Simulation summary

formula & case & functional & remark & result \\
\hline
H atom transfer from adsorbed CHCHCH to the Si-terminated Mo$_{5}$Si$_{3}$(110) surface, leaving CHCHC* & - & harmonic transition-state theory on r²SCAN+rVV10//rev-vdW-DF2 & the same calculation in rev-vdW-DF2 missed its lab check on barriers; the barrier may be too low, as DFT didn't follow the whole path; the barrier may be far too high, as the path may not begin at the reactant's lowest pose & log10 of the forward rate constant in s⁻¹ (200 °C) 2.9; log10 of the forward rate constant in s⁻¹ (300 °C) 4.7; log10 of the forward rate constant in s⁻¹ (400 °C) 6.0; log10 of the backward rate constant in s⁻¹ (300 °C, per site at unit coverages) 5.0 \\
the reaction Si2H6* → 2 SiH3* on Si-terminated CoSi2(111) precovered with 1.3 iPr-amd per nm² & 1.49 nm² cell, iPr-amd: N,N'-diisopropylacetamidinate & harmonic transition-state theory on r²SCAN+rVV10//rev-vdW-DF2 & the same calculation in rev-vdW-DF2 missed its lab check on clean surfaces' barriers & log10 of the forward rate constant in s⁻¹ (200 °C) 1.4; log10 of the forward rate constant in s⁻¹ (300 °C) 3.1; log10 of the forward rate constant in s⁻¹ (400 °C) 4.2; log10 of the backward rate constant in s⁻¹ (300 °C, per site at unit coverages) -10.1; log10 of the reaction probability per collision from the gas (300 °C, if the layer doesn't block it) -9.6 \\
the reaction TaCl* → Ta* + Cl* on Si-terminated TaSi2(10-12) precovered with 5.2 Cl per nm² & 1.53 nm² cell & harmonic transition-state theory on r²SCAN+rVV10//rev-vdW-DF2 & the same calculation in rev-vdW-DF2 missed its lab check on clean surfaces' barriers; the layer rearranges into a higher form than its reference, and a lower one may exist; the barrier may be too high, as the path starts above the reactants' lowest state; the saddle has no imaginary mode on a rigid slab; the surface itself rearranges; the barrier may be too low, as DFT didn't follow the whole path & log10 of the forward rate constant in s⁻¹ (200 °C) -27.9; log10 of the forward rate constant in s⁻¹ (300 °C) -21.0; log10 of the forward rate constant in s⁻¹ (400 °C) -16.0 \\
reaction Hf(CpH)(NH2)Cl2* → Hf(CpH)Cl2* + NH2* on Hf/N-terminated HfN(100) & - & harmonic transition-state theory on rev-vdW-DF2 & this method missed its lab check on barriers & log10 of the forward rate constant in s⁻¹ (200 °C) 4.9; log10 of the forward rate constant in s⁻¹ (300 °C) 6.3; log10 of the forward rate constant in s⁻¹ (400 °C) 7.3; log10 of the backward rate constant in s⁻¹ (300 °C, per site at unit coverages) 10.0 \\
reaction Co(CH$_{2}$CHCH$_{2}$)(CO)$_{3}$* → Co(CO)$_{3}$* + CH$_{2}$CHCH$_{2}$* on Co/Si-terminated CoSi(100) precovered with 5.1 CH$_{3}$ per nm² & 1.56 nm² cell & harmonic transition-state theory on rev-vdW-DF2 & this method missed its lab check on clean surfaces' barriers; the barrier may be too high, as the path starts above the reactants' lowest state; may be too fast, as any rise to the separated fragments isn't counted & log10 of the forward rate constant in s⁻¹ (200 °C) -4.6; log10 of the forward rate constant in s⁻¹ (300 °C) -1.6; log10 of the forward rate constant in s⁻¹ (400 °C) 0.6; log10 of the reaction probability per collision from the gas (300 °C, if the layer doesn't block it) -10.6 \\
SiH$_{4}$* → SiH$_{3}$* + H* on O-precovered, Si-terminated tetragonal WSi$_{2}$(112) (14.5 O/nm²) & 1.24 nm² cell & harmonic transition-state theory on RPBE//rev-vdW-DF2 & the surface itself rearranges; the layer has a lower arrangement that the search missed; the barrier may be too high, as the path starts above the reactants' lowest state; the layer rearranges into a higher form than its reference, and a lower one may exist; may include a further rebuilding of the surface; the reactant is unbound in this method, so this means little & log10 of the forward rate constant in s⁻¹ (200 °C) -14.3; log10 of the forward rate constant in s⁻¹ (300 °C) -9.7; log10 of the forward rate constant in s⁻¹ (400 °C) -6.5 \\
the reaction Al(N(CH3)2)(acac)* → Al(acac)* + N(CH3)2* on Al-terminated NiAl(100) & acac: acetylacetonate & harmonic transition-state theory on rev-vdW-DF2 & this method missed its lab check on barriers & log10 of the forward rate constant in s⁻¹ (200 °C) 3.7; log10 of the forward rate constant in s⁻¹ (300 °C) 5.3; log10 of the forward rate constant in s⁻¹ (400 °C) 6.3; log10 of the backward rate constant in s⁻¹ (300 °C, per site at unit coverages) 7.8 \\
reaction Ir(MeCp)(chd)* → Ir(cyclo[C(CH2)CHCHCHCH])(chd)* + H* on Ir(211) precovered with 7.7 O per nm² & 1.82 nm² cell, chd: 1,3-cyclohexadiene & harmonic transition-state theory on optB88-vdW//rev-vdW-DF2 & the same calculation in rev-vdW-DF2 missed its lab check on clean surfaces' barriers; an adsorbate's ring lies on the surface, and has nearly left its metal; an adsorbed state may be short-lived; may be too fast, as any rise to the separated fragments isn't counted & log10 of the forward rate constant in s⁻¹ (200 °C) -0.4; log10 of the forward rate constant in s⁻¹ (300 °C) 1.9; log10 of the forward rate constant in s⁻¹ (400 °C) 3.5 \\